Computed values

Q: What does rev-vdW-DF2 give for Ca12Al14O33 (space group I-4)?
A: The calculated electronic band gap is 1.75 eV.
In the lab, Ca12Al14O33 (C12A7 cage structure, I-43d) shows an optical gap of 5.0 eV (approximate value).

Q: What does hybrid DFT (HSE06) give for WOCl4 (space group I4)?
A: The calculated electronic band gap is 3.01 eV.